First-principles data

Task: estimate the DFT (PBEsol) result for Li9NSe3 (Pm-3m).
Answer: density 2.867 g/cm³, mean distance to the nearest neighbour 2.257 Å, lattice constant a 5.662 Å and mean distance from the Se site to its 10 nearest neighbours 2.645 Å

Task: estimate the N12 result for Ca4PAsI2 (P2/m) (remark: doubtful: it includes the strain energy of another functional's geometry).
Answer: formation energy -1.3 eV per atom

Q: What does r2SCAN meta-GGA give for ScNbCr4 (F-43m)?
A: The density of states within about 0.2 eV of the Fermi level is 0.494 states/eV per atom.

Task: estimate the DFT (PBEsol) result for HfZrTi2Ni4Ge4 (Pm) (+2.25% shear strain between [010] and [001]).
Answer: theoretical band gap 0.6 eV

Q: What does HSE06 hybrid DFT give for Ge2N2O (Cmc2_1)?
A: The theoretical band gap is 4.4 eV.

Q: What does DFT (PBEsol) give for Ga2AlAs2P (Cm)?
A: The formation energy is -0.4 eV per atom.

Task: estimate the MS-B86bl result for FrOsF6 (R-3m).
Answer: magnetic moment 0.4 μB per atom

Task: estimate the HSE12 result for CaY2TiO6 (R3) (on the lattice of CaIn2TiO6).
Answer: theoretical band gap 6.0 eV

Task: estimate the HISS result for blue gold (AuIn2) (-1.6% uniaxial strain along [111]).
Answer: density of states within about 0.2 eV of the Fermi level 0.284 states/eV per atom, mean Fermi velocity 14.21 10⁵ m/s, energy relative to the unstrained cell 2.354 meV/atom and uniaxial stress, positive in tension -1.857 GPa

Task: estimate the r2SCAN meta-GGA result for ordered Ba0.5Sr0.5O4 (C2).
Answer: theoretical band gap 0.0 eV

Q: What does DFT (PBEsol) give for AgCuZn2 (Pmm2)?
A: The volume is 14 Å³ per atom.

Task: estimate the rev-vdW-DF2 result for ordered Hf0.5Zr0.5SSe (Cm) (+2% uniaxial strain along [010]).
Answer: volume 24 Å³ per atom

Task: estimate the r2SCAN meta-GGA result for ordered Cd0.5Hg0.5S (C2) (remark: doubtful).
Answer: mean electronic relative permittivity 7.733 and long-wavelength refractive index (mean over directions) 2.781

Task: estimate the PET-OMat-S (machine-learned potential) result for NaYS2 (I41/amd).
Answer: formation energy -1.8 eV per atom

Q: What does r2SCAN meta-GGA give for Ca2SeTe (P4/mmm)?
A: The volume is 29 Å³ per atom.

Task: estimate the r2SCAN meta-GGA result for Ba3In2As4 (C2/c).
Answer: density 5.318 g/cm³, mean distance to the nearest neighbour 2.863 Å, lattice constant a 14.40 Å, lattice constant b 11.19 Å, lattice constant c 7.294 Å and β of the conventional cell 90.10 °

Q: What does mBEEF give for Ta2WSi2 (P4/mbm)?
A: The formation energy is -0.3 eV per atom.

Q: What does r2SCAN meta-GGA give for B4PAs2Sb (Pmm2) (+1% biaxial strain in the (100) plane, other dimensions held)?
A: The mean distance to the nearest neighbour is 2.083 Å, the shortest distance from P to its first shell of neighbours is 2.033 Å and the longest distance from P to its first shell of neighbours is 2.035 Å.

Q: What does PBEsol+D3(BJ) give for ordered Sb2S0.5Se1.5Te (R3m) (remark: doubtful: it includes the strain energy of another functional's geometry)?
A: The formation energy is -0.2 eV per atom.

Task: estimate the r2SCAN meta-GGA result for ordered Hf0.5Ti0.5Ru (Fm-3m) (+2.4% biaxial strain in the (001) plane, other dimensions held).
Answer: mean distance to the nearest neighbour 2.774 Å, shortest distance from Hf to its first shell of neighbours 2.774 Å and longest distance from Hf to its first shell of neighbours 2.774 Å

Task: estimate the TM result for MnPd5 (P-62m) (+4.5% shear strain between [1-100] and [11-20]) (remark: not the ground state).
Answer: density of states within about 0.2 eV of the Fermi level 1.179 states/eV per atom, spin polarisation near the Fermi level 8.43 % and largest spin moment on one atom 3.938 μB

Q: What does GFN1-xTB (tight binding) give for GeSi5C5Sn (P3m1) (remark: without LO-TO splitting)?
A: The highest zone-center phonon is 834 cm⁻¹.

Task: estimate the r2SCAN meta-GGA result for NaYRuH6 (F-43m) (remark: without LO-TO splitting).
Answer: highest zone-center phonon 1892 cm⁻¹

Task: estimate the DFT (PBEsol) result for NaGeO6I (P312).
Answer: volume 13 Å³ per atom

Task: estimate the HSE06+D3(BJ) result for GeBiTe3 (R-3).
Answer: formation energy -0.2 eV per atom

Q: What does r2SCAN meta-GGA give for ditantalum silicide (P4/nmm)?
A: The volume is 16 Å³ per atom.

Q: What does DFT (PBEsol) give for pyrite iron(II) disulfide (Pa-3)?
A: The lowest optical phonon at the zone centre (negative if imaginary) is 222.2 cm⁻¹, the mean lattice thermal conductivity at 300 K is 49.35 W/(m K) and the mean lattice thermal conductivity at 300 K with a single isotope of each element is 53.42 W/(m K).
Experimentally, FeS2 (Pa-3) has a thermal conductivity of 37.9 W/(m K) (pyrite, 273 K).

Q: What does r2SCAN meta-GGA give for CaBiPO6 (P312)?
A: The volume is 12 Å³ per atom.

Q: What does DFT (PBEsol) give for Sc2Co4BCSi2 (Amm2)?
A: The lowest optical phonon at the zone centre (negative if imaginary) is 130.0 cm⁻¹.

Task: estimate the DFT (PBEsol) result for Sr2N2Cl (C2/c).
Answer: density of states within about 0.2 eV of the Fermi level 0.420 states/eV per atom, shear modulus (Hill average) 25.11 GPa, Young's modulus (Hill average) 64.21 GPa, Poisson's ratio (Hill average) 0.279, longitudinal speed of sound in a polycrystal 4.456 km/s and transverse speed of sound in a polycrystal 2.469 km/s

Task: estimate the r²SCAN+D3(BJ) result for MgCdZn5Se7 (R3m).
Answer: formation energy -0.9 eV per atom

Task: estimate the EV93 result for BaBe2As2 (I4/mmm).
Answer: electron effective mass 0.50 electron masses